Computed values

Calculations on rhodium atoms randomly occupying silicon lattice sites in orthorhombic Rh2Si (Pnma) (concentration 19% on the silicon sublattice, 6.2 per 100 sites overall) with DFT (PBEsol) (remark: the perfect host distorts too) yield a shortest Si–Si distance of 3.22 Å, a smallest separation between any silicon atom and its nearest rhodium neighbour of 2.35 Å and a shortest Rh–Rh distance of 2.48 Å.
Calculations on vacancies created by randomly removing Si atoms in cubic rhodium monosilicide (P213) (concentration 12% on the silicon sublattice, 6.2 per 100 sites overall) with DFT (PBEsol) yield a shortest Si–Si distance of 2.73 Å, a smallest separation between any silicon atom and its nearest rhodium neighbour of 2.36 Å and a shortest Rh–Rh distance of 2.70 Å.
With DFT (PBEsol), we obtain for random substitution of vanadium by silicon in cubic trivanadium silicide (Pm-3n) (concentration 8% on the vanadium sublattice, 6.2 per 100 sites overall) a shortest Si–Si distance of 2.33 Å, a smallest separation between any silicon atom and its nearest vanadium neighbour of 2.32 Å and a shortest V–V distance of 2.24 Å.
Calculations on randomly placed Pd atoms on Si sites in PdSi (Pnma) (6.2 per 100 lattice sites, or 12% of the Si sites) with DFT (PBEsol) (remark: a cell changed shape, which a film might not allow) yield a shortest Si–Si distance of 2.54 Å, a smallest separation between any silicon atom and its nearest palladium neighbour of 2.27 Å and a shortest Pd–Pd distance of 2.53 Å.
Calculations on amorphous solid Ti5Si3 (liquid-quenched) with DFT (PBEsol) (remark: a learned potential made the glass) yield a shortest Si–Si distance of 2.30 Å, a min. Si-to-Ti NN distance of 2.32 Å and a shortest Ti–Ti distance of 2.43 Å.